Computed values

formula; symmetry; case; method; calculated Eg [eV]; observed
SnSrTeO6; P312; (11-20) face, 10.7 Å thick; SCAN; 2.25; -
SnCdCl6; R-3; -; HSE12; 3.68; -
Sc3HfCu2; P4mm; (110) surface, 4.5 Å film; HSE06; 0.00; -
MgTeMoO6; P2_12_12; 2D sheet, 1-layer slab; EV93; 3.25; -
PdSeI2; P-1; -; r2SCAN; 0.25; -
NiS2; -; (100) film, about 9 Å thick, with O for the outermost S; HSE06; 0.00; -
Cu2BaSi; Pmmn; -; r2SCAN; 0.00; -
Rh2ZnSn4; R-3m; -; r2SCAN-L; 0.00; -
Cd6S2Se3Te; P31m; (10-10) surface, 12.9 Å film; HSE06; 2.24; -
discandium carbide; P-3m1; (10-10) face, 14.2 Å thick; r2SCAN; 0.00; -
Zr2V3Pt; P63/mmc; -; HSEsol; 0.00; -
rock-salt KBr; Fm-3m; -; GW (G0W0 from r2SCAN); 6.95; band gap 7.5 eV (rock-salt, approximate)
Co2La2Ge2N; C2/m; (010) face, 5.9 Å thick; r2SCAN; 0.00; -
Y5SiSe4; I4/m; -; HSE06; 0.00; -
K2NaIrH6; Fm-3m; -; HSE06; 3.86; -
BiSbTe3; P21/m; -; r2SCAN+D3(BJ); 0.50; -
Sn2Au2Sr; P2_1/m; (100) face, 9.5 Å thick; MS1; 0.00; -
AgSc4Mg; P4/mmm; -; r2SCAN-L; 0.00; -
Al3InPAs3; P3m1; (11-20) face, 4.0 Å thick; HISS; 2.91; -
AuPdCa2; -; (110) slab, ca. 10 Å thick; PBEsol; 0.00; -
GaMoTa2; P4/mmm; (110) face, 7.0 Å thick; HSE06; 0.00; -
double perovskite RuNiLa2O6; -; (010) face, 11.3 Å thick; HISS; 2.89; -
CsHSe; R3m; (11-20) surface, 14.0 Å film; HLE17; 3.69; -
Ti5SiCN3; Imm2; -; BEEF-vdW; 0.00; -